DFT results

amorphous InGaZnO4 of low density (4.75 g/cm³), O atom (bonded to 1 In, 1 Ga and 1 Zn; to 2 In, 1 Ga and 1 Zn without the defect; 2.79 Å from the defect) at an O vacancy holding one H (charge -1; as H on metal; the missing O was bonded to 3 In; nearest metals In at 1.6 Å, In at 1.9 Å, In at 2.1 Å, Zn at 3.0 Å and Zn at 3.3 Å) | DFT (r2SCAN) (remark: not checked against measurements; a learned potential made the glass; it may ionize in a larger cell; metals trap two of the electrons, and in HSE06 such forms are almost never as stable as charge +1; without the cell's charged background, about 0.2 eV higher per unit of positive charge; with the core hole its sign may differ) | initial-state O 1s core-level shift (CLS) from the mean O binding energy in the defect-free film -0.57 eV | initial-state ΔBE(O 1s) vs. the same atom without the defect -0.80 eV